Calculated properties

Compound	Space group	Case	Method	Result
SnPdF₆	P-31c, trigonal	at T = 600 K	DFT-r2SCAN	3rd-order/2nd-order force ratio in percent for thermal displacements with classical statistics 28; four-phonon scattering as a percentage of all scattering of heat-carrying phonons 25; off-diagonal contribution to lattice thermal conductivity in percent 23
beta-molybdenum digermanide	-	at T = 600 K	DFT-r2SCAN	3rd-order/2nd-order force ratio in percent for thermal displacements with classical statistics 18; four-phonon scattering as a percentage of all scattering of heat-carrying phonons 28; off-diagonal contribution to lattice thermal conductivity in percent 2
ErTlS₂	R-3m, rhombohedral	at T = 300 K	r2SCAN+rVV10	3rd-order/2nd-order force ratio in percent for thermal displacements with classical statistics 20; four-phonon scattering as a percentage of all scattering of heat-carrying phonons 23; off-diagonal contribution to lattice thermal conductivity in percent 5
monoclinic copper germanium sulfide	-	at T = 300 K	DFT-r2SCAN	3rd-order/2nd-order force ratio in percent for thermal displacements with classical statistics 23; four-phonon scattering as a percentage of all scattering of heat-carrying phonons 13